Calculated properties

Task: estimate the r²SCAN result for Ba₂Sc₂O₅ (Ima2).
Answer: K/μ 2.13, longitudinal elastic wave velocity (vl) 5.90 km s⁻¹, vt 3.17 km s⁻¹, mean acoustic wave velocity 3.54 km s⁻¹, Debye temperature 416 K and minimum lattice thermal conductivity κ_min 1.1 W/m-K

Task: estimate the r²SCAN result for CaLaRh4 (F-43m) (remark: metallic, and in good metals electrons carry most of the heat).
Answer: K/μ 2.89, longitudinal elastic wave velocity (vl) 4.78 km s⁻¹, vt 2.33 km s⁻¹, mean acoustic wave velocity 2.61 km s⁻¹, Debye temperature 296 K and minimum lattice thermal conductivity κ_min 0.76 W/m-K

Q: What does r²SCAN give for spurrite Ca₅Si₂O₈(CO₃)?
A: The K/μ is 1.69, the longitudinal elastic wave velocity (vl) is 7.03 km s⁻¹, the vt is 4.04 km s⁻¹, the mean acoustic wave velocity is 4.49 km s⁻¹, the Debye temperature is 572 K and the minimum lattice thermal conductivity κ_min is 1.5 W/m-K.

Q: What does r²SCAN give for HfZr2Ir2PdAl3 (Amm2) (remark: metallic, and in good metals electrons carry most of the heat)?
A: The K/μ is 2.73, the longitudinal elastic wave velocity (vl) is 5.03 km s⁻¹, the vt is 2.49 km s⁻¹, the mean acoustic wave velocity is 2.80 km s⁻¹, the Debye temperature is 322 K and the minimum lattice thermal conductivity κ_min is 0.83 W/m-K.